1. a-SiO2 (4.1 OH/nm²), band of the symmetric C-H stretch of CH3 bonded to C (mixed with the symmetric C-H stretch of CH2 bonded to two C; one mode per cell) at the reacting site before the step O-H* + O-Si(nPr)Cl2* → (O)2Si(nPr)Cl* + HCl (earlier: Si(nPr)Cl3 binds at O-H and loses Cl as HCl), in-plane cell area of 1.5 nm²: rev-vdW-DF2 (remark: such values missed their lab check in r2SCAN+rVV10; one small patch, and a learned potential made the glass) wave number (harmonic) 2944 1/cm